[r2SCAN+rVV10] C11H14N2O4 (space group P2_1, #4): ΔE(VB1–VB2) = 0.00 eV
[r2SCAN+rVV10] Ga2Se3 (space group P6122): ΔE(VB1–VB2) = 0.25 eV
[r2SCAN+rVV10] SiS2 (space group C2, #5): ΔE(VB1–VB2) = 0.25 eV
[r2SCAN+rVV10] Rb2LuScS4 (space group P-3m1, #164): ΔE(VB1–VB2) = 0.00 eV